Simulation summary

Hf2 S6 Ti1 (C2/m) was studied in SOGGA11, where its calculated Eg (direct) equals 0.631 eV.
Within r2SCAN+D3(BJ), Al2Te5 (Cc) (on the lattice of In2Te5) is found to have a calculated Eg (direct) of 1.200 eV.
In2 S1 Te1 (Pmn2₁) was studied in DFT (LDA), where its calculated Eg (direct) equals 1.071 eV.
Ba1 Ca2 Mg1 O8 Si2 (P3̄) was studied in CAM-B3LYP, where its calculated Eg (direct) equals 10.36 eV.